1. kesterite-type Cu$_2$ZnGeTe$_4$, biaxially strained by +0.8% in the (001) plane: DFT-PBEsol lattice constant a 6.023 Å, lattice constant c 11.80 Å